Simulation summary

Sc3In2Al2N7 (R-3m), -1% biaxial strain in the (0001) plane by r2SCAN (remark: without LO-TO splitting) -> ω$_{max}$(Γ) 728 cm-1
Ba$_2$MnZn$_2$As$_2$O$_2$ (No. 139), +1% biaxial strain in (001), no Poisson relaxation by r2SCAN+rVV10 -> DOS within ~0.2 eV of E$_F$ 0.052 states/eV per atom, spin polarization near E$_F$ 45.29 %, maximum atom-resolved spin moment 4.191 Bohr magnetons, strain energy E$_s$ 2.509 meV per atom, half-trace of the in-plane stress tensor (compression negative) 2.068 GPa
Li$_2$TiN$_2$ (No. 164), uniaxial [1$\bar{1}$00] strain of +2.4% by r2SCAN -> mean atomic volume 9 Å^3/atom
ZrGa2Ge (P4/mmm) by PBEsol (remark: doubtful) -> lowest optical-branch frequency at the BZ center (negative for an imaginary mode) 39.16 cm-1
CsBrF$_2$ (No. 58), at 6 gigapascals by PBEsol+D3 -> calculated minimum direct energy gap 2.972 eV
TaPt$_6$Al (No. 123) by PET-OMat-S (machine-learned potential) -> enthalpy of formation -0.7 eV atom⁻¹
InSn (P4/mmm), +2% uniaxial strain along [100] by optB88-vdW -> DOS within ~0.2 eV of E$_F$ 0.551 states/eV per atom, average v$_F$ 10.54 10⁵ m/s
Mg3ZnSe4 (R-3m) by r2SCAN -> calculated E$_g$ 1.4 eV
CaAuSb (P63mc), +2.4% uniaxial strain along [1-100] by PET-OMat-S (machine-learned potential) -> strain energy E$_s$ 2.991 meV per atom, uniaxial stress (+ tensile, − compressive) 1.504 GPa
NaNiO2 (P21/c), +3% shear strain between [100] and [010] by r2SCAN -> mean NN distance 1.992 angstrom, shortest Ni–neighbor distance in the first coordination shell 1.898 angstrom, maximum distance from Ni to its first-shell neighbors 2.125 angstrom
ZnMnF$_6$ (No. 148) by r2SCAN -> net magnetization 0.4 μB/atom [expt.: saturation moment per atom = 0.359 μB (LiSbF6 type, 4.2 K, magnetization vs 1/H)]
AgBS$_2$ (No. 12), constrained to the AgBSe$_2$ lattice by HISS -> calculated E$_g$ 0.0 eV
In$_5$GaN$_2$P$_2$As$_2$ (No. 1) by r2SCAN -> mean atomic volume 22 Å^3/atom
TiCoNiAl (No. 216) by PET-OMat-S (machine-learned potential) -> polycrystalline longitudinal sound velocity 6.200 km s⁻¹, polycrystalline transverse sound velocity 3.060 km s⁻¹, Θ$_D$ (elastic) 439.6 K
AlTlSb$_2$ (No. 122) by PET-MAD-S 1.6 (machine-learned potential) (remark: without LO-TO splitting) -> ω$_{max}$(Γ) 307 cm-1
Hf$_4$RhGa (No. 123) by TPSS -> mean atomic volume 19 Å^3/atom